Simulation summary

ZnPI [Cmcm, no. 63] / HSE06+D3(BJ) / formation enthalpy: -0.5 eV atom⁻¹
MgCuZn [I4mm, no. 107] / PBEsol / bulk modulus K: 79 GPa; vs expt.: MgCuZn (phase not stated): bulk modulus 58 GPa
Ga4Al3As7 [R3m, no. 160] / TM / calculated lowest direct band-gap energy E_dir: 1.165 eV
ScCoIr2B2 [Cccm] / LDA / electronic DOS in a window of about ±0.4 eV centered on the Fermi energy: 0.482 states/eV per atom